When YMn3Ni2 (space group P6/mmm, no. 191) is calculated with DFT (r2SCAN) (remark: not the ground state), the magnetization M is 1.84 μB per atom. When BaTiRuO6 (space group P-31c, no. 163) is calculated with hybrid DFT (HSE06), the magnetization M is 0.22 μB per atom. We ran DFT (PBEsol) on ReCo3 (space group P63/mmc, no. 194) (at the lattice parameters of ReIr3) and found that its magnetization M is 0.53 μB per atom. We ran hybrid DFT (HSE06) on ZrFeCo4 (space group F-43m, no. 216) (biaxial ε_∥ = -3.6%, (001) plane) and found that its magnetization M is 1.53 μB per atom. We ran DFT (PBEsol) on FeTa2Ga2 (space group P4/mbm, no. 127) and found that its magnetization M is 0.27 μB per atom. We ran hybrid DFT (HSE06) on MgIrF6 (space group R-3, no. 148) and found that its magnetization M is 0.12 μB per atom. When CdMoF6 (space group R-3) (-0.8% biaxial strain in the (0001) plane) is calculated with WC, the magnetization M is 0.25 μB per atom. When NbRh2Fe (space group P4/mmm) is calculated with DFT (r2SCAN), the magnetization M is 0.85 μB per atom. When Zn3InFeO6 (space group R3m, no. 160) is calculated with DFT (PBEsol), the magnetization M is 0.25 μB per atom. We ran DFT (r2SCAN) on Ta3Cr3C2N4 (space group P3m1) and found that its magnetization M is 0.60 μB per atom. We ran rVV10 on CrIBr2 (space group C2) (spins ferromagnetic) and found that its magnetization M is 0.75 μB per atom. When Ce2AsCl2I (space group P4mm, no. 99) (+1% [001] uniaxial strain) is calculated with LAK, the magnetization M is 0.33 μB per atom. When VSeS (space group Pm, no. 6) is calculated with r2SCAN+D3(BJ), the magnetization M is 0.33 μB per atom. We ran DFT (r2SCAN) on KNaLiNiO2 (space group I-4m2) and found that its magnetization M is 0.17 μB per atom. When MgFePd6 (space group Cmmm) is calculated with DFT (PBEsol), the magnetization M is 0.55 μB per atom. We ran vdW-DF-cx on Co3Ni2 (space group P4/mmm, no. 123) and found that its magnetization M is 1.24 μB per atom. In the lab, Co0.6Ni0.4 (alloy, Fm-3m) shows a saturation moment per atom of 1.33 μB. We ran hybrid DFT (HSE06) on FePt2Pd (space group Pmmm, no. 47) and found that its magnetization M is 1.13 μB per atom. When O (space group P42/mnm) is calculated with r2SCAN+D3(BJ)+SOC, the magnetization M is 1.00 μB per atom. When MnFePtNi5 (space group Amm2) (+3% uniaxial strain along [100], other dimensions held) is calculated with DFT (PBEsol), the magnetization M is 1.22 μB per atom. When ZrCo3 (space group Pm-3m, no. 221) is calculated with DFT (PBEsol), the magnetization M is 0.64 μB per atom. We ran mTASK on RbCeS2 (space group R-3m, no. 166) ([11-20]–[0001] shear strain: +6.75%) and found that its magnetization M is 0.25 μB per atom. We ran DFT-LDA on Sn2VSe5S (space group Cm) and found that its magnetization M is 0.09 μB per atom. When Ca2OsBiO6 (space group R-3, no. 148) is calculated with optB88-vdW, the magnetization M is 0.29 μB per atom. When GdAgOSe (space group P4/nmm, no. 129) is calculated with HLE17, the magnetization M is 1.75 μB per atom.